Calculated properties

We ran r2SCAN+U on CaWF5 (C2/c) and found that its conduction-band density-of-states effective mass is 0.68 mₑ, its effective density of states in the conduction band at 300 K is 1.4e+19 cm⁻³, its energy distance to the next-lowest conduction band with the same spin orientation is 0.82 eV, its valence-band hole effective mass is 49 mₑ, its valence band DOS mass is 19 mₑ and its effective DOS Nv (T = 300 K) is 2.2e+21 cm⁻³.
We ran r2SCAN meta-GGA on LuYO3 (C2) and found that its conduction-band density-of-states effective mass is 0.50 mₑ, its effective density of states in the conduction band at 300 K is 8.9e+18 cm⁻³, its energy distance from the lowest conduction band to the next is 0.59 eV, its valence-band hole effective mass is 4.9 mₑ, its valence band DOS mass is 7.7 mₑ and its effective DOS Nv (T = 300 K) is 5.4e+20 cm⁻³.
When triclinic Ti19O30 (P1) is calculated with r2SCAN+U, the conduction-band density-of-states effective mass is 12 mₑ, the effective density of states in the conduction band at 300 K is 1.1e+21 cm⁻³, the energy distance to the next-lowest conduction band with the same spin orientation is 0.00 eV, the valence-band hole effective mass is 18 mₑ, the valence band DOS mass is 7.3 mₑ and the effective DOS Nv (T = 300 K) is 5e+20 cm⁻³.
We ran r2SCAN+rVV10 on tetragonal ordered Mg0.2Cd0.8Se (I-4) and found that its conduction-band density-of-states effective mass is 0.13 mₑ, its effective density of states in the conduction band at 300 K is 1.2e+18 cm⁻³, its energy distance from the lowest conduction band to the next is 3.41 eV, its valence-band hole effective mass is 0.87 mₑ, its valence band DOS mass is 2.3 mₑ and its effective DOS Nv (T = 300 K) is 8.9e+19 cm⁻³.
When monoclinic CeBi3S6 (P21/m) is calculated with r2SCAN+rVV10, the conduction-band density-of-states effective mass is 1.3 mₑ, the effective density of states in the conduction band at 300 K is 3.6e+19 cm⁻³, the energy distance to the next-lowest conduction band with the same spin orientation is 0.23 eV, the valence band DOS mass is 18 mₑ, the effective DOS Nv (T = 300 K) is 1.9e+21 cm⁻³ and the energy separation to the next valence band of the same spin is 0.02 eV.
We ran r2SCAN meta-GGA on orthorhombic Pu(HF2)F2 (Cmcm) and found that its conduction-band density-of-states effective mass is 33 mₑ, its effective density of states in the conduction band at 300 K is 4.8e+21 cm⁻³, its energy distance to the next-lowest conduction band with the same spin orientation is 0.12 eV, its valence band DOS mass is 26 mₑ, its effective DOS Nv (T = 300 K) is 3.4e+21 cm⁻³ and its energy separation to the next valence band of the same spin is 0.27 eV.
When triclinic SrFe(CO3)2 (P-1) is calculated with r2SCAN+U, the conduction-band density-of-states effective mass is 3.3 mₑ, the effective density of states in the conduction band at 300 K is 1.5e+20 cm⁻³, the energy distance to the next-lowest conduction band with the same spin orientation is 0.22 eV, the valence band DOS mass is 26 mₑ, the effective DOS Nv (T = 300 K) is 3.3e+21 cm⁻³ and the energy separation to the next valence band of the same spin is 1.17 eV.
We ran r2SCAN meta-GGA on trigonal Pr2O2Se (P-3m1) and found that its conduction-band density-of-states effective mass is 1.0 mₑ, its effective density of states in the conduction band at 300 K is 2.5e+19 cm⁻³, its energy distance from the lowest conduction band to the next is 2.09 eV, its valence-band hole effective mass is 0.89 mₑ, its valence band DOS mass is 2.0 mₑ and its effective DOS Nv (T = 300 K) is 7.1e+19 cm⁻³.
We ran r2SCAN+rVV10 on monoclinic N2S3O2 (C2/c) and found that its conduction-band density-of-states effective mass is 6.0 mₑ, its effective density of states in the conduction band at 300 K is 3.7e+20 cm⁻³, its energy distance from the lowest conduction band to the next is 0.36 eV, its valence-band hole effective mass is 1.7 mₑ, its valence band DOS mass is 1.8 mₑ and its effective DOS Nv (T = 300 K) is 6.1e+19 cm⁻³.
We ran r2SCAN+rVV10 on tetragonal Cs2SnIBr5 (I4mm) and found that its conduction-band density-of-states effective mass is 0.34 mₑ, its effective density of states in the conduction band at 300 K is 5e+18 cm⁻³, its energy distance from the lowest conduction band to the next is 3.95 eV, its valence-band hole effective mass is 1.4 mₑ, its valence band DOS mass is 2.9 mₑ and its effective DOS Nv (T = 300 K) is 1.2e+20 cm⁻³.
When HfP2O6Cl2 (P-3m1) is calculated with r2SCAN+rVV10, the conduction-band density-of-states effective mass is 2.6 mₑ, the effective density of states in the conduction band at 300 K is 1.1e+20 cm⁻³, the energy distance from the lowest conduction band to the next is 0.50 eV, the valence-band hole effective mass is 7.7 mₑ, the valence band DOS mass is 14 mₑ and the effective DOS Nv (T = 300 K) is 1.3e+21 cm⁻³.
We ran r2SCAN+U+rVV10 on cubic Cs2TlVBr6 (Fm-3m) and found that its conduction-band density-of-states effective mass is 12 mₑ, its effective density of states in the conduction band at 300 K is 1e+21 cm⁻³, its energy distance to the next-lowest conduction band with the same spin orientation is 1.12 eV, its valence-band hole effective mass is 1.8 mₑ, its valence band DOS mass is 2.4 mₑ and its effective DOS Nv (T = 300 K) is 9.4e+19 cm⁻³.
When triclinic C32H26N2O2S4 (P-1) is calculated with r2SCAN+rVV10, the conduction-band density-of-states effective mass is 5.4 mₑ, the effective density of states in the conduction band at 300 K is 3.2e+20 cm⁻³, the energy distance from the lowest conduction band to the next is 0.82 eV, the valence-band hole effective mass is 6.1 mₑ, the valence band DOS mass is 5.0 mₑ and the effective DOS Nv (T = 300 K) is 2.8e+20 cm⁻³.
When trigonal TlMgInCl6 (P-31c) is calculated with r2SCAN+rVV10, the conduction-band density-of-states effective mass is 0.88 mₑ, the effective density of states in the conduction band at 300 K is 2.1e+19 cm⁻³, the energy distance from the lowest conduction band to the next is 0.21 eV, the valence-band hole effective mass is 0.91 mₑ, the valence band DOS mass is 1.5 mₑ and the effective DOS Nv (T = 300 K) is 4.7e+19 cm⁻³.
We ran r2SCAN+U on orthorhombic KLuFeO3 (Cmcm) and found that its conduction-band density-of-states effective mass is 0.63 mₑ, its effective density of states in the conduction band at 300 K is 1.2e+19 cm⁻³, its energy distance to the next-lowest conduction band with the same spin orientation is 0.66 eV, its valence-band hole effective mass is 19 mₑ, its valence band DOS mass is 23 mₑ and its effective DOS Nv (T = 300 K) is 2.7e+21 cm⁻³.
When orthorhombic EuBrCl (Pnma) is calculated with r2SCAN+rVV10, the conduction-band density-of-states effective mass is 0.38 mₑ, the effective density of states in the conduction band at 300 K is 5.9e+18 cm⁻³, the energy distance to the next-lowest conduction band with the same spin orientation is 0.54 eV, the separation between Ec↑ and Ec↓ is 0.47 eV, the valence band DOS mass is 46 mₑ and the effective DOS Nv (T = 300 K) is 7.9e+21 cm⁻³.
We ran r2SCAN+rVV10 on monoclinic LiTl3Pu2S6 (C2/m) and found that its conduction-band density-of-states effective mass is 9.8 mₑ, its effective density of states in the conduction band at 300 K is 7.7e+20 cm⁻³, its energy distance to the next-lowest conduction band with the same spin orientation is 0.03 eV, its valence-band hole effective mass is 1.7 mₑ, its valence band DOS mass is 2.5 mₑ and its effective DOS Nv (T = 300 K) is 1e+20 cm⁻³.
We ran r2SCAN meta-GGA on monoclinic Eu3(BO3)2F3 (C2/c) and found that its conduction-band density-of-states effective mass is 18 mₑ, its effective density of states in the conduction band at 300 K is 2e+21 cm⁻³, its energy distance to the next-lowest conduction band with the same spin orientation is 0.00 eV, its separation between Ec↑ and Ec↓ is 3.87 eV, its valence-band hole effective mass is 19 mₑ and its valence band DOS mass is 15 mₑ.
We ran r2SCAN+rVV10 on Cs2PaBr6 (Fm-3m) and found that its conduction-band density-of-states effective mass is 7.3 mₑ, its effective density of states in the conduction band at 300 K is 5e+20 cm⁻³, its energy distance to the next-lowest conduction band with the same spin orientation is 0.00 eV, its separation between Ec↑ and Ec↓ is 0.49 eV, its valence band DOS mass is 23 mₑ and its effective DOS Nv (T = 300 K) is 2.7e+21 cm⁻³.
We ran r2SCAN+rVV10 on orthorhombic K2AgGeBr5 (Cmc21) and found that its conduction-band density-of-states effective mass is 1.9 mₑ, its effective density of states in the conduction band at 300 K is 6.6e+19 cm⁻³, its energy distance from the lowest conduction band to the next is 0.07 eV, its valence-band hole effective mass is 2.0 mₑ, its valence band DOS mass is 3.1 mₑ and its effective DOS Nv (T = 300 K) is 1.4e+20 cm⁻³.
We ran r2SCAN meta-GGA on orthorhombic Cd2UWO8 (Cmmm) and found that its conduction-band density-of-states effective mass is 23 mₑ, its effective density of states in the conduction band at 300 K is 2.7e+21 cm⁻³, its energy distance from the lowest conduction band to the next is 0.30 eV, its valence-band hole effective mass is 1.1 mₑ, its valence band DOS mass is 3.9 mₑ and its effective DOS Nv (T = 300 K) is 1.9e+20 cm⁻³.
We ran r2SCAN meta-GGA on triclinic ZnAl2Se3S (P1) and found that its conduction-band density-of-states effective mass is 0.26 mₑ, its effective density of states in the conduction band at 300 K is 3.3e+18 cm⁻³, its energy distance from the lowest conduction band to the next is 0.27 eV, its valence-band hole effective mass is 1.2 mₑ, its valence band DOS mass is 2.8 mₑ and its effective DOS Nv (T = 300 K) is 1.2e+20 cm⁻³.
We ran r2SCAN+rVV10 on rhombohedral Rb3AuTe2 (R-3c) and found that its conduction-band density-of-states effective mass is 0.42 mₑ, its effective density of states in the conduction band at 300 K is 6.9e+18 cm⁻³, its energy distance from the lowest conduction band to the next is 0.65 eV, its valence-band hole effective mass is 7.8 mₑ, its valence band DOS mass is 15 mₑ and its effective DOS Nv (T = 300 K) is 1.4e+21 cm⁻³.
When tetragonal Fr3RbSe2 (P-4m2) is calculated with r2SCAN+rVV10, the conduction-band density-of-states effective mass is 0.29 mₑ, the effective density of states in the conduction band at 300 K is 3.9e+18 cm⁻³, the energy distance from the lowest conduction band to the next is 1.05 eV, the valence-band hole effective mass is 2.2 mₑ, the valence band DOS mass is 2.1 mₑ and the effective DOS Nv (T = 300 K) is 7.8e+19 cm⁻³.